{"compound": "Ta solute at the Σ7(321)[-111] STGB of fcc Rh", "system": "substituting for Rh 2.4 Å from the boundary plane, one solute atom per 0.81 nm²", "method": "DFT (r2SCAN)", "remark": "this method missed its lab check", "segregation energy ΔE_seg from a bulk Rh substitutional site (negative if bound) [eV]": 0.18}